DFT results

Crystal; Case; Theory; Remark; ¹⁷O C_Q [MHz]; Electric field gradient asymmetry parameter
amorphous InGaZnO4 of low density (5.24 g/cm³); "O atom (bonded to 2 In and 1 Ga; 2.75 Å from the defect) at interstitial H (charge +1; as a hydroxyl; nearest metals Ga at 2.5 Å, Ga at 2.6 Å, Zn at 2.6 Å, In at 2.7 Å and Ga at 2.9 Å)"; r2SCAN meta-GGA; "such values missed their lab check; a learned potential made the glass"; 6.23; 0.24